Task: estimate the RPBE ΔSCF on r2SCAN+rVV10 geometries result for a surface Cu atom (bonded to 9 Cu, and to Sn of the adsorbate; 0.2 Å below the adsorbate-free surface's top heavy atom) beside intact adsorbed Sn(OMe)4 on bare Cu(111) (coverage 1.14 per nm²) (remark: its lab check passed, but had no case like this; partly dissociated, with a bond stretched by over 18%).
Answer: Cu 2p3/2 core-level binding energy relative to EF (calibrated against one experimental peak) 933.07 eV and EB(Cu 2p3/2) − EB(substrate Cu 2p3/2) 0.26 eV